Computed values

Q: What does HISS give for Ni on Mg's site in MgO (Fm-3m) (net spin 1 μB at charge +1 and 2 μB at charge 0)?
A: The mass-weighted displacement ΔQ between the charge states (+1/0) is 1.63 amu^½ Å and the largest displacement of an atom between the charge states (+1/0) is 0.18 Å.

Task: estimate the r2SCAN+rVV10 result for a single F adatom on Ag(100).
Answer: distance to the nearest Ag atom (at the easiest hop's saddle) 2.19 Å, height above the clean surface's outermost atom (at the easiest hop's saddle) 1.61 Å, Bader charge (at the easiest hop's saddle) -0.73 e and magnitude of its Hirshfeld spin moment (at the easiest hop's saddle) 0.00 μB

Task: estimate the r2SCAN molecular dynamics result for the recoil ejection of Br from the surface of (0001) surface of ruthenium, initially bare, with 1.3 bromine atoms added per square nanometer (single recoil event of 3.94 eV, outermost Br knocked outward at 0° to the surface normal, 3 Br-Ru bonds to the substrate, 0.76 nm² supercell at 0 K).
Answer: force pulling the Br back (at 17.17 fs) 1.84 eV/Å, force pulling the Br back (at 37.62 fs) 1.80 eV/Å, force pulling the Br back (at 62.57 fs) 1.36 eV/Å, force pulling the Br back (at 88.28 fs) 0.88 eV/Å and force pulling the Br back (at 124.07 fs) 0.42 eV/Å

Q: What does HSE06-D3(BJ)//r2SCAN+rVV10 with a CCSD(T) cluster correction give for the reaction O-H* + Si2Cl6 → O-SiCl3* + SiHCl3 (first ligand exchange; SiCl3 = trichlorosilyl) on a-SiO2 (4.1 OH/nm²) (lateral cell size 1.45 nm²) (remark: not checked against measurements; one patch of a glass that a learned potential made)?
A: The adsorption energy before reaction (negative if bound) is -0.88 eV, the reaction energy (from the separated reactants to the separated products) is -1.63 eV, the reaction energy (from the separated reactants to the adsorbed products, before desorption) is -2.37 eV and the desorption energy of the gaseous product is 0.75 eV.

Task: estimate the PBE0-D3(BJ)/SMD//B3LYP-D4 with 12 explicit outer waters result for the reaction [GeF(H2O)2]⁺ + F⁻ ⇌ [GeF2(H2O)] + H2O in aqueous solution (remark: the same calculation in ωB97M-V/SMD missed its lab check; the method's mean absolute error on like measurements is 3.3 log units).
Answer: log10 of the binding constant at 25 °C 5.3

Task: estimate the HSE06 ΔSCF on r2SCAN geometries result for a Ga atom (neighbours O at 1.80, 1.83 and 1.91 Å; H at 1.68 Å; nearest metal Ga at 2.71 Å; 1.68 Å from the defect) at an O vacancy holding one H (charge +1; as H on metal; the missing O was bonded to 3 Ga; nearest metals Ga at 1.6 Å, Ga at 2.2 Å, Ga at 2.7 Å, Zn at 3.2 Å and Ga at 3.5 Å) in amorphous oxide of Ga and Zn in the atomic ratio 2:1 (remark: not checked against measurements; a learned potential made the glass; without the cell's charged background, about 0.2 eV higher per unit of positive charge).
Answer: core-level Ga 2p binding-energy shift (relative to its element's mean in the defect-free film) 0.38 eV

Task: estimate the optB86b-vdW on r2SCAN geometries result for iron incorporated on the aluminum sublattice (Fe_Al) in intermetallic PtAl2 (Fm-3m, no. 225) (chemical potentials bounded by the elemental phases or spontaneous vacancy formation, competing compounds not considered) (remark: not checked against measurements).
Answer: solution energy (Pt-rich, Fe from bulk Fe) 0.50 eV and solution energy (Al-rich, Fe from bulk Fe) 1.82 eV

Q: What does r2SCAN with semicore states give for an O atom (bonded to 2 In and 2 Zn at 2.00 to 2.26 Å) in non-crystalline In–Ga–Zn oxide with [In]:[Ga]:[Zn] = 2:1:3 (defect-free quenched configuration #4) (remark: such values missed their lab check; a learned potential made the glass)?
A: The quadrupole coupling C_Q of ¹⁷O is 2.33 MHz.

Q: What does rev-vdW-DF2 give for one Sb atom filling a single Si vacancy 1.6 Å beneath the Ni/Si-terminated (010) facet of NiSi (shortest axis b, longest axis c) (remark: metastable, as a structure with a displaced host atom lies lower)?
A: The height of Sb above the clean surface's top atoms is -1.45 Å, the displacement of Sb from the lattice site is 0.21 Å, the distance from Sb to the nearest Ni is 2.43 Å, the distance from Sb to the nearest Si is 2.81 Å, the Bader charge of Sb is 0.42 e and the largest displacement of a host atom is 0.35 Å.

Task: estimate the DFT-HSE06 result for interstitial Ag in β-Si3N4 (P63/m) (charge -2, spin 1/2, about Cs symmetry, nucleus: N with 3 Si at 1.69 to 1.83 Å, 1.83 Å from the atom with the most spin, mean of 2 alike) (remark: this charge is never the stable one).
Answer: principal ¹⁴N hyperfine value (smallest in size) 7.46 MHz, principal ¹⁴N hyperfine value (middle in size) 7.95 MHz, principal ¹⁴N hyperfine value (largest in size) 11.4 MHz and core-polarization part of the isotropic ¹⁴N hyperfine coupling -0.59 MHz

Q: What does ωB97M-V/C-PCM//B3LYP-D4 give for Si-N bond breaking by H2O in the water-solvated Si(OH)3-N(CH3)SiH3 cluster model of SiCN (extra explicit H2O: 3, medium: pure water, mechanism: associative) (remark: this method missed its lab check; the change with temperature is unreliable; ωB97M-V's Si-N barriers are far below those from measured etch rates)?
A: The log10 of the Eyring rate per bond in s⁻¹ (80 °C, in pure water) is -1.8 and the log10 of the Eyring rate per bond in s⁻¹ (160 °C, in pure water) is -0.6.

Task: estimate the PBEsol on HSE06 geometries result for the yttrium-zirconium pair (Y_La–Zr_La) in A-La2O3 (charge 0, spin 1/2, about Cs symmetry, nucleus: O with 1 Zr at 2.12 Å, 1 Y at 2.25 Å and 2 La at 2.43 Å, 2.12 Å from the atom with the most spin) (remark: this charge is never the stable one).
Answer: isotropic ¹⁷O hyperfine coupling a -1.33 MHz, axial ¹⁷O hyperfine coupling b (A∥ = a + 2b) -3.89 MHz, quadrupole coupling eQVzz/h of ¹⁷O -0.49 MHz and net spin on the atom (in its Voronoi cell) 0.057 electrons

Task: estimate the DFT-PBEsol result for Zr diffusion along the Cu(111)/Ta-terminated WC-type TaN(0001) coincidence interface (4:3 coincidence cell, rotation angle 30°, TaN strained by -0.6% and -0.6%) (remark: the same calculation in r2SCAN missed its lab check; an idealized interface).
Answer: energy of the substitutional Zr above the most stable state of Zr there 0.00 eV and energy of the pair of substitutional Zr and a vacancy on Cu sites above the most stable state of Zr there 0.15 eV

Task: estimate the DFT-HSE06 result for the arsenic-hydrogen pair (As_Si–H_i) in 4H-SiC (at a hexagonal (h) Si lattice site, total spin moment 0 μB in the +2 charge state and 1 μB in the +1 charge state, a metastable rather than ground state in the +1 charge state) (remark: one charge is never the lowest (negative U); the pair isn't bound at some charges; from an extrapolated curve; such values missed their lab check).
Answer: relaxation energy (charge +1, from the geometry of charge +2) 1.35 eV

Task: estimate the DFT-r2SCAN result for Ir on Mo's site in Mo3Si (Pm-3n) (rich limits set by the pure elements or spontaneous vacancies, ignoring other compounds) (remark: not checked against measurements).
Answer: solution energy (Mo-rich, Ir from bulk Ir) 0.85 eV and solution energy (Si-rich, Ir from bulk Ir) 0.41 eV

Q: What does RPBE//rev-vdW-DF2 give for SiH2I2* dissociation into SiHI2* and H* on Si-terminated CoSi2(111) with 6.3 preadsorbed I atoms per nm² (lateral cell area: 1.12 nm²) (remark: not checked against measurements; the layer rearranges into a lower form than its reference; the layer has a lower arrangement that the search missed)?
A: The reaction energy (each species adsorbed separately) is 0.51 eV.

Task: estimate the DFT-r2SCAN result for an O atom (bonded to 2 In and 2 Ga; 3.08 Å from the defect) at an O vacancy with one H 2.7 Å away (charge -1; as H on metal; the missing O was bonded to 1 In, 1 Ga and 1 Zn; the metals nearest to the vacant site are Zn at 1.8 Å, In at 1.8 Å, In at 2.8 Å, In at 2.9 Å and Ga at 3.1 Å) in non-crystalline In–Ga–Zn oxide with [In]:[Ga]:[Zn] = 4:2:3 (remark: such values missed their lab check; a learned potential made the glass; metals trap two of the electrons, and in HSE06 such forms are almost never as stable as charge +1; the sign means little, as η is near 1).
Answer: quadrupole coupling C_Q of ¹⁷O 1.86 MHz and field-gradient asymmetry η 0.96

Task: estimate the binary-encounter-Bethe (BEB) theory on G0W0 levels//ωB97X-D3(BJ) result for gaseous HfCl2Br (name: bromodichlorohafnium) (remark: not checked against measurements).
Answer: total electron-impact ionization cross section at 50 eV 15.0 Å², total electron-impact ionization cross section at 70 eV 15.3 Å², total electron-impact ionization cross section at 100 eV 14.5 Å², total electron-impact ionization cross section at 200 eV 11.0 Å², total electron-impact ionization cross section at 500 eV 6.28 Å² and total electron-impact ionization cross section at 1000 eV 3.75 Å²

Q: What does PBEsol on r2SCAN+rVV10 geometries give for an unsupported (0001) slab of corundum-type α-Al2O3 (space group R-3c) containing 7 cation layers (Miller indices w.r.t. a = 4.8, b = 4.8, c = 13.0 Å, 2 by 2 supercell, clean, 1 V_O and 2 Mg_Al per 78 Å², dopants in the middle of the film) (remark: not checked against measurements)?
A: The solution energy (taking up rock-salt MgO and giving off corundum) is 1.547 eV per Mg and the magnitude of the change on doping in the vacuum-level step is 0.00 eV.

Task: estimate the LC-ωPBE-D3(BJ)/SMD//B3LYP-D4 with no outer waters result for the aqueous conversion of [WO(C2H3O2)(OH)2(H2O)2] (distorted octahedral, doublet, ligand bound by 1 carboxyl O) to [WO(C2H4O2)(OH)3] (trigonal bipyramidal, doublet, ligand bound by 1 carboxyl O, protonated at carboxyl O) (balanced by liquid water; ligand, in any protonation state: acetate) (remark: not checked against measurements).
Answer: standard Gibbs energy change at 25 °C 8.9 kJ/mol

Task: estimate the DLPNO-CCSD(T)/CBS//B3LYP-D4 plus ωB97M-V/SMD solvation result for Si-O bond breaking by H2O in the water-solvated Si(OSiH3)(OH)2-OH cluster model of SiO2 (extra explicit H2O: 3, medium: pure water, mechanism: associative) (remark: this method missed its lab check).
Answer: Gibbs energy of the product complex relative to the separated reactants (25 °C) 12.5 kJ/mol

Q: What does r2SCAN molecular dynamics give for a recoiling In atom in InGaAs2 (indium gallium arsenide) (near-[-1-1-1] kick (about 3° off) in CuAu-ordered zinc blende, 144-atom cell, T = 0 K, struck atom bonded to 4 As, 67° from the nearest bond, line passing 2.1 Å from the As atom 4.3 Å ahead) (remark: not checked against measurements; may be off, as a trajectory didn't conserve energy well)?
A: The threshold displacement energy (for any lasting damage) is 8.69 eV and the threshold displacement energy (for a Frenkel pair, not necessarily of the struck atom) is 8.69 eV.

Task: estimate the DLPNO-CCSD(T)/CBS//B3LYP-D4 plus ωB97M-V/SMD solvation result for Si-O bond breaking by OH⁻(aq) in SiO2 modeled as a SiF3-OSiH3 cluster (no added explicit water, 1 mol L⁻¹ etchant, associative reaction path) (remark: this method missed its lab check; with so few waters the separated reactants lie too high, so the etchant seems too reactive).
Answer: Gibbs energy of the reactant complex relative to the separated reactants (25 °C) 16.3 kJ/mol, Gibbs energy of the intermediate relative to the separated reactants (adduct, 25 °C) -127.9 kJ/mol, Gibbs energy of the second transition state relative to the separated reactants (Si-O breaks and H transfer, 25 °C) -37.1 kJ/mol and Gibbs energy of the product complex relative to the separated reactants (25 °C) -87.4 kJ/mol

Q: What does HSE06//r2SCAN+rVV10 give for the reaction O(surface) + Br2(g) → 2 Br(surface) + 1/2 O2(g) on initially bare wurtzite ZnO(10-10), after replacing 1.5 O per nm² by 2 Br each (1.34 nm² cell) (remark: not checked against measurements; a rebuilt layer, which a real surface needn't reach)?
A: The mean reaction energy (from zero up to this coverage) is -1.15 eV.